Computed values

Task: estimate the r2SCAN result for a Ga atom (neighbours O at 1.84, 1.86, 1.86 and 1.90 Å; nearest metal Ga at 3.04 Å; 5.3 Å from the defect) at an O vacancy holding one H (charge 0; as H on metal; the missing O was bonded to 3 Ga; nearest metals Ga at 1.8 Å, Ga at 1.8 Å, Ga at 2.4 Å, Ga at 3.4 Å and Ga at 3.5 Å) in In-Ga-O in the amorphous phase (In:Ga at. ratio 1:5) (remark: not checked against measurements; a learned potential made the glass; this method's Ga and In couplings were 30 to 70% too small in two measured radicals; the isotropic part lacks core polarization; this form is never the stable one in HSE06).
Answer: isotropic ⁶⁹Ga hyperfine coupling 100 MHz, principal ⁶⁹Ga hyperfine value (smallest in size) 96.0 MHz, principal ⁶⁹Ga hyperfine value (middle in size) 97.0 MHz and principal ⁶⁹Ga hyperfine value (largest in size) 108 MHz

Task: estimate the r2SCAN result for a Ga atom (neighbours O at 1.91, 1.91, 1.95, 1.98 and 2.04 Å; H at 1.91 Å; nearest metal Ga at 2.79 Å; 1.91 Å from the defect) at interstitial H (charge 0; as H on metal; nearest metals Zn at 1.7 Å, Ga at 1.9 Å, Ga at 2.6 Å, Zn at 2.8 Å and Ga at 3.4 Å) in Ga-Zn-O in the amorphous phase (Ga:Zn at. ratio 2:1) (remark: a learned potential made the glass; the structure isn't a minimum in HSE06; this method's Ga and In couplings were 30 to 70% too small in two measured radicals; the isotropic part lacks core polarization; this form is never the stable one in HSE06).
Answer: isotropic ⁶⁹Ga hyperfine coupling -132 MHz, principal ⁶⁹Ga hyperfine value (smallest in size) -113 MHz, principal ⁶⁹Ga hyperfine value (middle in size) -140 MHz and principal ⁶⁹Ga hyperfine value (largest in size) -144 MHz